film of fcc Cu(111) on pyrite-type PdAs2(111) by r2SCAN+rVV10 -> work per unit area to separate the interface into two free surfaces 2.36 J m⁻², shortest interatomic distance across the interface 2.40 Å, V_CPD 0.499 eV
film of trigonal ZrSe2(0001) on cubic RbAu(110) by r2SCAN+rVV10 -> work per unit area to separate the interface into two free surfaces 0.409 J m⁻², shortest interatomic distance across the interface 2.90 Å, interfacial dipole 1.72 eV